DFT results

When Pt2Pd7 (P-31m) is calculated with PBEsol, the average volume per atom is 14.6 Å³ per atom.